DFT results

r2SCAN+U run on triclinic CoVO₃ in P1̄ finished: compression modulus = 186 GPa
DFT (r2SCAN) run on orthorhombic K₆Na₃Al₃H₄F₁₄ in Immm finished: hole self-trapping energy = 0.98 eV, self-trapped hole level depth = 3.16 eV